Computed values

LAK on r2SCAN geometries predicts that an O atom (bonded to 2 Ga and 1 Zn; to 2 Ga and 2 Zn without the defect; 2.22 Å from the defect) at an O vacancy (charge +2; the missing O was bonded to 1 In, 1 Ga and 1 Zn; nearest metals Ga at 2.1 Å, Zn at 2.1 Å, In at 2.5 Å, Ga at 3.0 Å and Zn at 3.4 Å) in a-InGaZnO$_{4}$ (remark: such values missed their lab check; a learned potential made the glass) has a quadrupole coupling C_Q of ¹⁷O of 3.90 MHz. r2SCAN on r2SCAN+rVV10 geometries predicts that an unsupported 8-cation-layer (101) slab cleaved from ferroelectric o-ZrO$_{2}$ (Pca21) (polar axis c, with 1 × (O replaced by NH) on each face per 37 Å² cell) (remark: not checked against measurements; includes the effect of the field from its faces' net charge; it may have no barrier to the lower form; only metastable) has an excess energy per surface area (mean of both faces, relative to the crystal and free NH3 and H2O at 0 K) of 2.360 J/m², an energy relative to the bulk monoclinic (P21/c) phase and free NH3 and H2O at 0 K of 732.8 meV per cation and an energy change from the bare film (per O replaced by NH, taking up NH3 and giving off H2O, negative if favorable) of 1.063 eV. HSE06 on r2SCAN geometries predicts that an In atom (bonded to 5 O; 2.15 Å from the defect) at an O vacancy (charge +2; the missing O was bonded to 2 In, 1 Ga and 1 Zn; nearest metals In at 2.1 Å, Zn at 2.4 Å, Ga at 2.4 Å, In at 2.7 Å and In at 3.5 Å) in amorphous InGaZnO_x (In/Ga/Zn molar ratio 2/1/1) (remark: such values missed their lab check, which had only other elements; a learned potential made the glass; the structure isn't a minimum in HSE06) has a quadrupole coupling C_Q of ¹¹⁵In of 142 MHz. DFT (r2SCAN) gives the N dopant at the O site of amorphous In-Zn-O with cation ratio In:Zn = 1:1 (at an O site originally bonded to Zn at 1.96 Å, In at 2.02 Å, In at 2.14 Å) (remark: a learned potential made the glass; not checked against measurements, and a related check on crystals missed; the RPA puts such levels lower in energy; one site in one model) a transition level below conduction band (+1/-1) of 0.18 eV. DFT (r2SCAN) predicts that an added fluorine atom in amorphous Ta$_{2}$N (in one cell, at the most stable site, with nearby atoms Ta 2.14, Ta 2.16, Ta 2.21 Å away) (remark: a most stable site has a host atom moved to another place, and a lower one may have been missed; a learned potential made the glass) has a Bader charge of F of -0.81 e, a rough partial volume of F of 5.2 Å³ and a largest displacement of a host atom (one of N) of 1.65 Å. RPBE//r2SCAN+rVV10 gives the reaction Mo(PhEt)2 → C16H19Mo* + H* (by C-H scission; Mo(PhEt)2 = bis(ethylbenzene)molybdenum) on clean platinum (111) surface (1.07 nm² cell) (remark: not checked against measurements; a structure isn't fully relaxed; its electronic state is in doubt) a reaction energy (from the separated reactants to the adsorbed products, with the surface annealed) of 0.97 eV. DD-r2SCAN predicts that the C–H complex ($\mathrm{C_{O}}$–$\mathrm{H_{i}}$) in alpha-quartz silica [P3$_{2}$21, No. 154] (in its lowest form at each charge) (remark: not checked against measurements) has a relaxation volume (charge 0) of 10.9 Å³. RPBE ΔSCF on r2SCAN+rVV10 geometries gives a C atom (bonded to H and 2 N, and to Mo of the surface) of intact adsorbed imidazole on adsorbate-free Mo(110) (coverage 0.89 per nm²) (remark: not checked against measurements) a core-level C 1s binding-energy shift (relative to C bonded to H and 2 N in gaseous imidazole, after adding the adsorbate-free surface's work function) of -2.14 eV. B3LYP-D4/C-PCM gives the aqueous cleavage of the B-O bond of B(OH)2-OPO(OH)2 (a cluster model of borophosphosilicate glass) by HF2⁻ (3 further explicit waters, etchant at 1 mol/L, associative path) (remark: this method missed its lab check) a Gibbs energy rise at 25 °C (between the two points that set ωB97M-V's barrier) of 36.9 kJ/mol. rev-vdW-DF2 predicts that the reaction COOH* → CO* + OH* on Si-terminated NiSi2(111) (remark: not checked against measurements) has a reaction energy (each species adsorbed separately) of -0.35 eV. ωB97M-V//ωB97X-D3(BJ) gives the gas-phase dissociative ionization e⁻ + FeCp(SiH3)(CO)2 → Fe(SiH3)(CO)2 + Cp⁺ + 2 e⁻ (remark: not checked against measurements; the double hybrid and the other functionals disagree; a ground state's spin is unsure) a thermochemical threshold energy at 0 K of 12.50 eV. r2SCAN+rVV10 predicts that Ce-substituted Pca2₁ Hf$_{0.5}$Zr$_{0.5}$O$_{2}$, 6.25% of cation sites ((111) film at +1% biaxial strain, one quasi-random Hf15Zr15Ce2O64 cell, uniform polarization reversal with oxygen crossing the cation planes, through Pbcm) (remark: not checked against measurements) has a switching barrier of 155.0 meV per formula unit, an energy of the reversed state relative to the start, with the dopants left in place of -3.1 meV per formula unit, a spontaneous polarization (half the charge switched along c) of 70.1 μC/cm² and a spontaneous polarization (normal to the film) of 40.4 μC/cm². DD-r2SCAN + one-dimensional multiphonon theory with HSE06 coupling predicts that Pt on Ga's site in zinc-blende GaAs [F-43m] (net spin 1 μB at charge 0 and 0 μB at charge -1) (remark: the spin is unsure; a lower electronic state was found; from an extrapolated curve; other routes probably dominate; such values missed their lab check badly, and real capture can be far faster) has a direct multiphonon capture cross-section at 300 K (hole capture at charge -1) of 5e-20 cm². transition-state theory on optB88-vdW//r2SCAN+rVV10 gives the reaction Ta(NMe2)5 → Ta(NMe2)4* + NMe2* (Ta(NMe2)5 = pentakis(dimethylamido)tantalum) at a full inhibitor layer of (dimethylamino)trimethylsilane (bound by SiMe3(NMe2) → SiC5H14N* + ½ H2; 1.9 per nm²), less one molecule per cell, on bare Ru(0001) (1.57 nm² cell, gas at 10 Pa) (remark: not checked against measurements; an unconfirmed saddle; the product can fall back, so it assumes a further step that takes 1 s; with estimated vibrations) a log10 of the net rate per site in s⁻¹, ignoring competing reactions (150 °C) of -10.3, a log10 of the net rate per site in s⁻¹, ignoring competing reactions (250 °C) of -10.6 and a log10 of the net rate per site in s⁻¹, ignoring competing reactions (350 °C) of -11.9. ωB97M-V/SMD//B3LYP-D4 with 12 explicit outer waters predicts that [Ti(OH)$_{2}$(H$_{2}$O)$_{4}$]⁺(aq) (octahedral, doublet) has a mean total intrinsic atomic orbital charge on the outer waters of 0.33 e. DFT (r2SCAN) predicts that a Ga atom (bonded to 4 O; 3.81 Å from the defect) at an O vacancy holding two H (charge +2; as one H on metal and a hydroxyl; the missing O was bonded to 2 In, 1 Ga and 1 Zn; nearest metals Zn at 2.0 Å, Ga at 2.1 Å, In at 2.5 Å, In at 2.9 Å and Ga at 3.2 Å) in amorphous InGaZnO_x (In/Ga/Zn molar ratio 1/2/1) (remark: not checked against measurements; a learned potential made the glass; without the cell's charged background, about 0.2 eV higher per unit of positive charge; with the core hole its sign may differ) has an initial-state Ga 1s binding-energy shift (relative to its element's mean in the defect-free film) of -0.08 eV and an initial-state Ga 1s binding-energy shift (relative to the same atom without the defect) of -0.06 eV. harmonic transition-state theory on r2SCAN+rVV10//rev-vdW-DF2 gives Ta(C$_{2}$H$_{5}$)(CH$_{3}$)$_{3}$Cl(ads) → Ta(CH$_{3}$)$_{3}$Cl(ads) + C$_{2}$H$_{5}$(ads) on Al$_{3}$Ta(110) with Al termination (remark: the same calculation in rev-vdW-DF2 missed its lab check on barriers) a log10 of the forward rate constant in s⁻¹ (200 °C) of 8.6, a log10 of the forward rate constant in s⁻¹ (300 °C) of 9.3, a log10 of the forward rate constant in s⁻¹ (400 °C) of 9.8 and a log10 of the backward rate constant in s⁻¹ (300 °C, per site at unit coverages) of -0.5. r2SCAN+rVV10 predicts that the reaction Si2H6 → SiH2(SiH3)* + H* (opening one of the surface's Si-Si bonds) on 2×1-reconstructed Si(100) with both atoms of each dimer terminated by one H apiece (1.18 nm² cell) (remark: this method missed its lab check on barriers) has an activation barrier (from the adsorbed state) of 2.29 eV and a transition-state energy (relative to the separated reactants) of 1.95 eV. r2SCAN + Landauer transport gives the Rh(111)/PtSi(010) interface (fcc/MnP structure) (listed from the bottom up, matched at 16:3 surface cells, strained by up to 2.2%, each crystal's close-packed rows turned from the last one's by 8°) (remark: this method missed its lab check on sharp joins of pure metals; an idealized interface; it has moments that may be an artifact) a specific resistance of 1.75 fΩ m², a mean electron reflection probability (incident from the lower Rh) of 85.7 %, a mean electron reflection probability (incident from the upper PtSi) of 24.8 % and a Landauer conductance per area of 0.3153 ×10¹⁵ S/m². r2SCAN with spin–orbit coupling gives W$_{2}$NiB$_{2}$ [Immm, No. 71] (r2SCAN structure, axes a < b < c) a ballistic conductance per area (across the (001) plane) of 0.229 ×10¹⁵ S/m², a ballistic conductance per area (across the (100) plane) of 0.262 ×10¹⁵ S/m², a ballistic conductance per area (across the (010) plane) of 0.255 ×10¹⁵ S/m², a ballistic conductance per area (across the (110) plane) of 0.270 ×10¹⁵ S/m², a ballistic conductance per area (across the (101) plane) of 0.257 ×10¹⁵ S/m² and a ballistic conductance per area (across the (011) plane) of 0.250 ×10¹⁵ S/m². hybrid DFT (HSE06) gives Au substitutional at the Mo site of freestanding single-layer 2H-MoTe$_{2}$ (remark: a lower bound, as the guest's own compounds aren't counted; not checked against measurements) a formation energy when neutral (Mo-rich, with Au from fcc Au) of 3.50 eV and a formation energy when neutral (Te-rich, with Au from fcc Au) of 2.50 eV. HISS predicts that W on In's site near the interface of amorphous Al2O3 on amorphous In3GaZn2O8 (0.3 Å into the amorphous In3GaZn2O8 from interface 1) (remark: one site in one model; one charge is only metastable; the glass itself may hold the carrier; the same calculation in HSE06 missed its lab check) has a transition level above valence band of amorphous In3GaZn2O8 (+3/+2) of 3.36 eV, a transition level above valence band of amorphous In3GaZn2O8 (+3/+1) of 3.64 eV and a transition level above valence band of amorphous In3GaZn2O8 (+2/+1) of 3.92 eV. ωB97M-V/C-PCM//B3LYP-D4 predicts that the aqueous cleavage of the Si-O bond of SiF3-OSiH3 (a cluster model of SiO2) by HF (3 further explicit waters, etchant at 1 mol/L, associative path) (remark: this method missed its lab check) has a Gibbs energy barrier at 25 °C (largest rise from the reactants or any minimum reached first) of 44.2 kJ/mol and a log10 of the Eyring rate per bond in s⁻¹ (25 °C, 1 mol/L of etchant) of 5.0. r2SCAN+rVV10 predicts that polar orthorhombic (Pca21) ZrO2 with Ce on 12.5% of the cation sites, with the dopants filling adjacent cation planes in turn, normal to the polar phase's c axis (stress-free, Zr28Ce4O64 cell, uniform polarization reversal through the tetragonal structure) (remark: not checked against measurements) has a switching barrier of 16.6 meV per formula unit, an energy of the reversed state relative to the start, with the dopants left in place of 0.0 meV per formula unit and a spontaneous polarization (half the charge switched along c) of 46.9 μC/cm². DFT (LDA) gives GdScO$_{3}$ (perovskite) ((001) film at +2% biaxial strain, space group P21/m, pseudocubic axes a ≤ b) (remark: the same calculation in r2SCAN+rVV10 missed its lab check; r2SCAN+rVV10 missed a lab check of how strain shifts anatase's soft mode) a soft-mode frequency along a of 172 cm-1, a soft-mode frequency along b of 129 cm-1, a soft-mode frequency along c of 172 cm-1, a soft-mode share of the ionic permittivity along a of 0.31, a soft-mode share of the ionic permittivity along b of 0.49 and a soft-mode share of the ionic permittivity along c of 0.20. optB88-vdW//rev-vdW-DF2 predicts that PO* dissociation into O* + P* over Si-terminated IrSi(011) (axis order b < a < c) (remark: not checked against measurements) has a reaction energy (each species adsorbed separately) of 1.38 eV. ωB97X-D3(BJ) gives gaseous AuMe2(PMe3)⁻ (singlet, in loosely held pieces, anion of: dimethyl(trimethylphosphine)gold) a shortest Au-C distance of 2.106 Å and a Au-P distance of 4.438 Å. RPBE//rev-vdW-DF2 predicts that *Al(CH$_{3}$)$_{2}$ + *CoCl$_{2}$ → *Al(CH$_{3}$)$_{2}$Cl + *CoCl on the mixed Al/Co-terminated CoAl(110) surface (remark: this method puts whole depositions too far uphill; the program warned about an electronic state) has a reaction energy (each species adsorbed separately) of -0.62 eV. ωB97M-V//ωB97X-D3(BJ) predicts that the gas-phase dissociative ionization e⁻ + CF3COMe → CF3CO⁺ + CH3 + 2 e⁻ (parent molecule: 1,1,1-trifluoroacetone) has a thermochemical threshold energy at 0 K of 12.38 eV. B3LYP-D4/C-PCM with no outer waters predicts that [AuBr$_{2}$(H$_{2}$O)$_{2}$]⁺(aq) (square planar, singlet) has a highest harmonic wavenumber of 3737 cm-1. PBE0-D3(BJ)/SMD//B3LYP-D4 with no outer waters gives the aqueous equilibrium [TiCl(H2O)5]³⁺ + Cl⁻ ⇌ [TiCl2(H2O)4]²⁺ + H2O (remark: the same calculation in ωB97M-V/SMD missed its lab check; the method's mean absolute error on like measurements is 8.8 log units) a log10 of the binding constant at 25 °C of 18.5. PBE0-D3(BJ) predicts that the gas-phase reaction SnCl3(NEtMe) → SnCl2(NEtMe) + Cl has a bond dissociation enthalpy at 298 K of 317.6 kJ/mol and a reaction entropy at 298 K and 1 bar of 152 J/(mol K).